formula, space group, system, functional, remark, result
monoclinic hafnium dioxide, -, "Mg_Hf-Ti_Hf, total magnetic moment 0 μB for q = 0 and 1 μB for q = -1, metastable configuration at q = 0", HISS, may be a broken-symmetry spin state; one charge is never the lowest (negative U); from an extrapolated curve; such values missed their lab check, "structural relaxation energy of the q = 0 state from the atomic positions of the q = -1 state 1.43 eV; Huang–Rhys factor in charge state 0, starting from the geometry of charge state -1 48"
wurtzite gallium mononitride, -, "Ta_i defect, total magnetic moment 1 μB for q = +4 and 0 μB for q = +3, metastable configuration at q = +3", r²SCAN, the same atoms are lower as another defect; such values missed their lab check, "structural relaxation energy of the q = +4 state from the atomic positions of the q = +3 state 1.43 eV; Huang–Rhys factor in charge state +4, starting from the geometry of charge state +3 67; effective phonon energy ħΩ in charge state +4, along the +4/+3 configuration coordinate 20 meV; structural relaxation energy of the q = +3 state from the atomic positions of the q = +4 state 1.04 eV; Huang–Rhys factor in charge state +3, starting from the geometry of charge state +4 59; effective phonon energy ħΩ in charge state +3, along the +4/+3 configuration coordinate 16 meV"
4H-carborundum, "P63mc, hexagonal", "Sc_Si-Vac_Si, on two quasi-cubic Si lattice sites, total spin moment 2 μB in the -1 charge state and 3 μB in the -2 charge state, a metastable rather than ground state in the -2 charge state", HSE, the same atoms are lower as another defect; the spin is unsure; a lower electronic state was found; the pair isn't bound at some charges; such values missed their lab check, structural relaxation energy of the q = -1 state from the atomic positions of the q = -2 state 0.57 eV; structural relaxation energy of the q = -2 state from the atomic positions of the q = -1 state 1.81 eV
low quartz (silicon(IV) oxide), -, "Al_Si-C_Si, total spin moment of 1 μB in the 0 charge state and 0 μB in the -1 charge state", HSE, such values missed their lab check, structural relaxation energy of the q = 0 state from the atomic positions of the q = -1 state 1.42 eV; structural relaxation energy of the q = -1 state from the atomic positions of the q = 0 state 2.54 eV